DFT results

## GaAs(110), with one OH on each top Ga and one H on each top As, recoil ejection of OH from the surface, kick along the outward normal to the group OH as a whole, which has 1 O-Ga bond to the surface and whose O lies 0.49 Å below the highest atom, 1.35 nm² cell at 0 K
DFT (r2SCAN) results
length of its O-Ga bond to the surface (before the kick): 1.82 Å
O-H bond length within the group (before the kick): 0.97 Å
total Bader charge of the group (before the kick): -0.64 e
Bader charge of the kicked O (before the kick): -1.26 e
mean Bader charge of the Ga bonded to it (before the kick): 1.09 e